With r2SCAN+rVV10, we obtain for the reaction GeCl4(g) + H* → GeCl3* + HCl(g) (exchange with a surface group; the two bonds swap partners) at a surface Ge atom on hydrogen-covered germanium (001) 2×1 surface (slab model with a 2.56 nm² lateral cell) a d_Ge-Ge (new bond, final state) of 2.44 Å.